trigonal NbGe6 in P3 by r2SCAN => net magnetic moment 0.00 μB per atom
rhombohedral Sc2Re in R-3m by r2SCAN => net magnetic moment 0.30 μB per atom